Calculated properties

Task: estimate the r2SCAN result for Tl3AsO4 in P63.
Answer: formation energy from the elements -1.2 eV per atom